Relaxed structures from a DFT study of N on O's site next to Zn on Ga's site in Ga2O3 (C2/m); at a 4-fold site of Ga and a 3-fold site of O

They can include metastable forms, forms that only their symmetry keeps from distorting, and reference structures, such as a clean host or a free molecule. Many lattices were held, and may come from another functional. Learned potentials proposed many of the starting structures, and made any amorphous part.

A supercell with the defect (31 Ga, 1 N, 47 O and 1 Zn atoms, charge +3, net moment 1 μB), relaxed in r2SCAN:
80
Lattice="-7.5171 -1.5199 5.6388 -6.1283 7.5996 -0.0022 -4.7395 -7.5996 -5.6432" pbc="T T T"
O -8.836 -3.006 -5.317
Ga -7 -6.082 -4.606
Ga -6.973 -3.08 -4.621
O -5.075 -6.075 -4.296
O -11.154 -1.51 -4.204
Ga -10.204 0.01 -4.188
Ga -10.137 -3.039 -3.989
O -7.362 -4.562 -3.453
O -7.322 -1.515 -3.491
O -7.313 -7.583 -3.403
N -8.544 1.518 -2.794
O -9.317 0.42 -2.473
O -9.311 2.619 -2.484
O -9.627 -6.113 -2.223
O -9.705 -3.014 -2.195
O -3.486 -1.549 -2.154
Ga -6.79 -4.539 -1.73
Ga -12.895 -3.069 -1.718
Ga -6.847 -1.515 -1.703
Ga -12.95 0.001 -1.652
O -5.793 3.088 -1.461
O -11.937 -4.598 -1.355
O -5.776 -3.038 -1.446
O -11.92 -1.51 -1.397
O -5.783 -0.071 -1.442
O -11.916 1.526 -1.438
Zn -6.746 1.508 -1.316
Ga -10.056 -7.616 -1.093
Ga -10.033 -4.59 -1.129
Ga -3.925 0.031 -1.046
Ga -10.105 -1.691 -0.856
Ga -3.977 -2.864 -0.844
Ga -10.159 1.523 -0.775
O -8.135 -4.505 -0.434
O -14.253 -3.102 -0.436
O -8.21 -1.496 -0.395
O -8.205 4.521 -0.374
O -2.04 -0.008 -0.321
O -14.233 -0.009 -0.233
O -8.3 1.524 -0.215
O -10.146 -6.114 0.304
O -16.282 -1.5 0.311
O -10.299 -0.069 0.314
O -4.113 1.527 0.328
O -10.302 3.111 0.306
O -10.236 -3.116 0.416
O -4.098 -1.455 0.429
Ga -14.379 -1.705 0.843
Ga -14.377 1.679 0.846
Ga -8.331 -3.011 1.072
Ga -8.347 0.026 1.096
Ga -8.317 3.045 1.075
Ga -8.328 6.112 1.081
O -6.438 -3.008 1.345
O -12.555 1.504 1.344
Ga -11.59 -6.086 1.439
O -12.564 -4.579 1.444
O -12.573 -1.548 1.403
O -6.448 0.031 1.37
O -6.409 3.046 1.383
Ga -5.467 -1.482 1.693
Ga -11.591 -0.024 1.712
Ga -5.411 1.525 1.659
Ga -11.605 3.064 1.683
Ga -11.558 -3.069 1.751
O -8.674 -4.593 2.155
O -8.733 -1.504 2.195
O -8.778 1.541 2.235
O -8.683 4.568 2.183
O -11.025 -0.001 3.432
O -11.045 3.046 3.405
O -11.048 6.076 3.436
Ga -8.258 -1.515 3.974
Ga -8.252 1.509 3.979
Ga -14.369 3.027 3.958
O -7.229 -0.005 4.27
O -13.379 4.569 4.257
Ga -11.463 4.53 4.531
Ga -11.451 1.533 4.566
O -9.565 1.522 5.299

A supercell with the defect (31 Ga, 1 N, 47 O and 1 Zn atoms, charge +3, net moment 1 μB), relaxed in HSE06:
80
Lattice="-7.5171 -1.5199 5.6388 -6.1283 7.5996 -0.0022 -4.7395 -7.5996 -5.6432" pbc="T T T"
O -8.832 -3.003 -5.307
Ga -6.994 -6.085 -4.605
Ga -6.969 -3.085 -4.619
O -5.065 -6.075 -4.316
O -11.143 -1.503 -4.211
Ga -10.201 0.015 -4.2
Ga -10.142 -3.034 -3.992
O -7.331 -4.566 -3.453
O -7.294 -1.519 -3.494
O -7.285 -7.584 -3.399
N -8.568 1.519 -2.789
O -9.327 0.435 -2.482
O -9.32 2.607 -2.495
O -9.647 -6.118 -2.23
O -9.729 -3.019 -2.196
O -3.511 -1.546 -2.152
Ga -6.778 -4.538 -1.73
Ga -12.884 -3.07 -1.715
Ga -6.843 -1.515 -1.703
Ga -12.935 0 -1.649
O -11.938 -4.598 -1.351
O -5.778 -3.037 -1.44
O -11.917 -1.512 -1.391
O -5.787 -0.076 -1.426
O -11.914 1.527 -1.428
O -5.797 3.094 -1.445
Zn -6.746 1.508 -1.308
Ga -10.059 -7.618 -1.1
Ga -10.034 -4.596 -1.143
Ga -3.93 0.036 -1.049
Ga -3.981 -2.855 -0.833
Ga -10.105 -1.702 -0.846
Ga -10.166 1.524 -0.754
O -8.136 -4.511 -0.451
O -14.251 -3.1 -0.449
O -8.215 -1.498 -0.406
O -8.211 4.518 -0.384
O -2.044 -0.01 -0.33
O -14.227 -0.01 -0.242
O -8.31 1.525 -0.208
O -10.141 -6.115 0.302
O -16.277 -1.501 0.312
O -10.303 -0.068 0.325
O -4.108 1.525 0.338
O -10.308 3.112 0.316
O -10.233 -3.11 0.431
O -4.094 -1.461 0.444
Ga -14.373 -1.715 0.83
Ga -14.372 1.687 0.829
Ga -8.331 -3.006 1.08
Ga -8.341 0.032 1.104
Ga -8.308 3.046 1.08
Ga -8.322 6.115 1.086
O -6.438 -3.007 1.341
O -12.558 1.503 1.345
Ga -11.586 -6.089 1.426
O -12.551 -4.585 1.438
O -12.574 -1.55 1.405
O -6.443 0.032 1.367
O -6.4 3.046 1.38
Ga -5.475 -1.483 1.69
Ga -11.602 -0.026 1.709
Ga -5.413 1.525 1.654
Ga -11.618 3.065 1.682
Ga -11.566 -3.071 1.753
O -8.649 -4.591 2.151
O -8.71 -1.498 2.198
O -8.753 1.545 2.244
O -8.649 4.569 2.184
O -11.052 0.002 3.429
O -11.073 3.048 3.401
O -11.076 6.074 3.432
Ga -8.255 -1.515 3.977
Ga -8.247 1.509 3.985
Ga -14.369 3.025 3.957
O -7.234 -0.006 4.272
O -13.389 4.568 4.258
Ga -11.471 4.528 4.527
Ga -11.457 1.535 4.563
O -9.568 1.526 5.29

A supercell with the defect (31 Ga, 1 N, 47 O and 1 Zn atoms, charge +3, net moment 1 μB), relaxed in PBEsol:
80
Lattice="-7.5171 -1.5199 5.6388 -6.1283 7.5996 -0.0022 -4.7395 -7.5996 -5.6432" pbc="T T T"
O -8.837 -3.007 -5.317
Ga -6.998 -6.083 -4.602
Ga -6.969 -3.082 -4.619
O -5.069 -6.074 -4.291
O -11.149 -1.504 -4.196
Ga -10.197 0.014 -4.192
Ga -10.136 -3.034 -3.986
O -7.366 -4.562 -3.452
O -7.324 -1.517 -3.493
O -7.317 -7.584 -3.401
N -8.516 1.519 -2.781
O -9.289 0.422 -2.48
O -9.283 2.619 -2.493
O -9.621 -6.115 -2.232
O -9.697 -3.014 -2.193
O -3.483 -1.545 -2.149
Ga -6.786 -4.537 -1.732
Ga -12.892 -3.071 -1.719
Ga -6.846 -1.511 -1.704
Ga -12.943 0 -1.653
O -5.803 3.079 -1.459
O -5.78 -3.034 -1.443
O -11.92 -1.513 -1.397
O -5.795 -0.06 -1.441
O -11.912 1.527 -1.443
Zn -6.787 1.51 -1.384
O -11.939 -4.599 -1.35
Ga -10.056 -7.616 -1.103
Ga -10.033 -4.594 -1.141
Ga -3.936 0.036 -1.047
Ga -10.106 -1.696 -0.851
Ga -3.981 -2.859 -0.839
Ga -10.164 1.524 -0.767
O -8.133 -4.505 -0.436
O -14.251 -3.105 -0.437
O -8.21 -1.493 -0.394
O -8.207 4.522 -0.374
O -2.042 -0.008 -0.319
O -14.229 -0.01 -0.236
O -8.3 1.525 -0.212
O -10.142 -6.117 0.295
O -16.278 -1.5 0.305
O -10.301 -0.07 0.316
O -4.112 1.528 0.329
O -10.305 3.113 0.311
O -10.236 -3.119 0.42
O -4.101 -1.451 0.432
Ga -14.375 -1.706 0.841
Ga -14.373 1.678 0.842
Ga -8.331 -3.011 1.078
Ga -8.343 0.026 1.099
Ga -8.312 3.046 1.079
Ga -8.325 6.113 1.084
O -6.437 -3.008 1.346
O -12.552 1.502 1.343
Ga -11.582 -6.088 1.434
O -12.571 -1.55 1.406
O -6.447 0.029 1.375
O -6.407 3.052 1.39
O -12.558 -4.584 1.455
Ga -5.469 -1.483 1.697
Ga -11.593 -0.026 1.715
Ga -5.418 1.527 1.651
Ga -11.61 3.064 1.688
Ga -11.558 -3.071 1.756
O -8.677 -4.595 2.154
O -8.741 -1.504 2.196
O -8.783 1.542 2.237
O -8.686 4.569 2.183
O -11.02 0 3.433
O -11.045 3.044 3.407
O -11.041 6.073 3.435
Ga -8.261 -1.516 3.974
Ga -8.252 1.507 3.979
Ga -14.368 3.025 3.958
O -7.232 -0.007 4.273
O -13.385 4.568 4.259
Ga -11.467 4.53 4.529
Ga -11.461 1.531 4.567
O -9.565 1.521 5.3

A supercell with the defect (31 Ga, 1 N, 47 O and 1 Zn atoms, charge +3, net moment 1 μB), relaxed in RPBE:
80
Lattice="-7.5171 -1.5199 5.6388 -6.1283 7.5996 -0.0022 -4.7395 -7.5996 -5.6432" pbc="T T T"
O -8.85 -3.007 -5.332
Ga -7.015 -6.081 -4.59
Ga -6.983 -3.073 -4.61
O -5.087 -6.071 -4.263
O -11.165 -1.512 -4.175
Ga -10.213 0.01 -4.188
Ga -10.129 -3.037 -3.984
O -7.384 -1.507 -3.478
O -7.374 -7.587 -3.395
O -7.425 -4.556 -3.444
N -8.506 1.522 -2.805
O -9.278 0.414 -2.474
O -9.271 2.632 -2.485
O -9.579 -6.112 -2.227
O -9.647 -3.006 -2.2
O -3.423 -1.558 -2.161
Ga -6.796 -4.54 -1.734
Ga -12.905 -3.072 -1.718
Ga -6.851 -1.516 -1.702
Ga -12.964 -0.002 -1.652
O -5.773 -3.039 -1.46
O -5.773 -0.07 -1.479
O -11.914 1.522 -1.466
O -5.78 3.085 -1.509
O -11.936 -4.6 -1.362
O -11.922 -1.511 -1.414
Zn -6.759 1.508 -1.379
Ga -10.053 -7.613 -1.101
Ga -10.025 -4.587 -1.137
Ga -3.919 0.027 -1.054
Ga -3.968 -2.873 -0.862
Ga -10.102 -1.685 -0.872
Ga -10.157 1.521 -0.793
O -8.123 -4.503 -0.415
O -14.245 -3.1 -0.414
O -8.201 -1.488 -0.385
O -8.191 4.519 -0.361
O -2.029 -0.01 -0.305
O -14.229 -0.008 -0.21
O -8.284 1.523 -0.218
O -10.156 -6.116 0.299
O -16.295 -1.498 0.306
O -10.308 -0.07 0.3
O -4.128 1.529 0.315
O -10.308 3.11 0.293
O -10.249 -3.123 0.399
O -4.112 -1.455 0.414
Ga -14.387 -1.694 0.871
Ga -14.382 1.67 0.872
Ga -8.339 -3.017 1.079
Ga -8.351 0.021 1.096
Ga -8.323 3.042 1.083
Ga -8.339 6.106 1.092
O -12.549 1.504 1.347
Ga -11.596 -6.079 1.438
O -6.441 -3.01 1.361
O -12.573 -1.546 1.417
O -6.451 0.027 1.382
O -6.413 3.05 1.394
O -12.575 -4.573 1.473
Ga -5.46 -1.484 1.703
Ga -11.58 -0.024 1.721
Ga -5.411 1.526 1.663
Ga -11.595 3.064 1.691
Ga -11.548 -3.066 1.757
O -8.729 -4.598 2.167
O -8.788 -1.509 2.196
O -8.828 1.537 2.234
O -8.742 4.563 2.191
O -10.963 -0.004 3.429
O -10.987 3.049 3.401
O -10.99 6.079 3.434
Ga -8.271 -1.516 3.967
Ga -8.261 1.506 3.97
Ga -14.368 3.028 3.96
O -7.229 -0.008 4.262
O -13.375 4.573 4.252
Ga -11.454 4.535 4.524
Ga -11.444 1.532 4.558
O -9.553 1.521 5.314
